Computed values

| formula | space group | system | functional | result | lab value |
|---|---|---|---|---|---|
| TiN | - | - | GGA-PBE | elastic modulus C44 166.9 GPa; Poisson's ratio (Voigt–Reuss–Hill average) 0.223; polycrystalline longitudinal sound velocity 9.956 km s⁻¹; isotropic aggregate VS 5.947 km s⁻¹; Debye characteristic temperature from elastic data 922.8 K | C44 163 GPa (cubic), Poisson's ratio 0.222 (ceramic, hot isostatically pressed at 180 MPa, about 99.3% dense, vibrating discs), longitudinal speed of sound 9.4 km/s (Brillouin scattering), transverse speed of sound 5.72 km/s (Brillouin scattering), Debye temperature 636 K (B1, calorimetric, computed per mole of metal atoms only, low-temperature specific heat) |
| SiGe | Pmma | biaxially strained by +2.4% in the (100) plane | GGA-PBE | atomic volume 22.9 Å^3/atom | - |
| Ca5As3H | P63/mcm | biaxially strained by +1% in the (0001) plane | GGA-PBEsol | hole eff. mass (directional harmonic avg.) 0.182 mₑ; E_strain 1.875 meV per atom; average in-plane stress (σxx + σyy)/2 (tensile > 0) 1.407 GPa | - |
| AuAl | Pm-3m | - | PET-OMAD-S (machine-learned potential) | ΔHf -0.28 eV/atom | AuAl (phase not stated): formation enthalpy -18.5 kcal/mol (298 K) |
| orthorhombic NiSi | Pnma | - | AM05 | density of states N(E) averaged over approximately EF ± 0.2 eV 0.258 states/eV per atom | - |
| Sc2InGaO6 | Cm | - | GGA-PBEsol | shortest Ga–neighbor distance in the first coordination shell 1.883 Å; distance from Ga to its farthest first-shell neighbor 2.306 Å | - |
| NiAs-type TiAs | P63/mmc | -0.8% biaxial strain in the (0001) plane | PET-MAD-S 1.6 (machine-learned potential) | E_strain 1.257 meV per atom; average in-plane stress (σxx + σyy)/2 (tensile > 0) -1.329 GPa | - |
| MgHfO3 | P4mm | with the lattice vectors of MgTiO3 | PBEsol+U | theoretical Eg^dir 2.556 eV | - |